Simulation summary

## monoclinic Cs2BaCaZnSe4 [Cm, #8]
DFT (PBEsol) results
static dielectric constant ε_0: 12.5

## rhombohedral CsOsF6 [R-3m, #166]
PBEsol+U results
magnetization M: 0.38 μB/atom

## CaGeO3 perovskite [Pnma, #62], under uniaxial strain of -0.5% in the [001] direction
DFT (PBEsol) results
static dielectric constant ε_0: 19.1
lab value: CaGeO3 (perovskite, Pnma): static permittivity = 25 (approximate, decompressed high-pressure phase, infrared reflectivity)

## Cd2BeSeTe2 [Imm2]
PET-OMAD-S (machine-learned potential) results
remark: without LO-TO splitting
maximum zone-center phonon frequency (no LO-TO splitting): 442 1/cm

## cubic Ca4Te3O [Pm-3m, #221]
DFT (r2SCAN) results
calculated band gap: 1.78 eV

## tetragonal MgCd2HgSe4 [I-42m, #121], -2.4% biaxial strain parallel to (001)
DFT (r2SCAN) results
average volume per atom: 27.9 A^3/atom

## half-Heusler TiPtGe [F-43m, #216], external pressure of 12 GPa
DFT (PBEsol) results
remark: without LO-TO splitting
maximum zone-center phonon frequency (no LO-TO splitting): 280 1/cm

## Ca2RhAgN [P4/mmm]
DFT (r2SCAN) results
a: 5.028 Å
c: 3.788 Å
density: 5.288 g/cc
mean distance to the closest neighbouring atom: 2.393 Å